First-principles data

According to r²SCAN+rVV10, Cs2Ni3As3 (P-6m2) has a spin polarisation of the current, negative for the minority spin of 0.0 %, a root-mean-square Fermi velocity of 3.02 10⁵ m/s, a lowest plasma frequency of any direction of 0.70 eV, a resistivity times mean free path of 25.2 10⁻¹⁶ Ω m², a resistivity times mean free path, along the best axis of 9.3 10⁻¹⁶ Ω m² and a resistivity times mean free path, along the worst axis of 167.1 10⁻¹⁶ Ω m².